Simulation summary

1. LaLuO3 (perovskite), (111)-oriented film under +2% biaxial strain, space group P21/c, pseudocubic setting with a ≤ b ≤ c: PBEsol on r²SCAN+rVV10 geometries (remark: not checked against measurements) mean Born effective charge of La along a 4.30 e, mean Born effective charge of La along b 4.30 e, mean Born effective charge of La along c 3.77 e, mean Born effective charge of Lu along a 3.83 e, mean Born effective charge of Lu along b 3.83 e, mean Born effective charge of Lu along c 3.80 e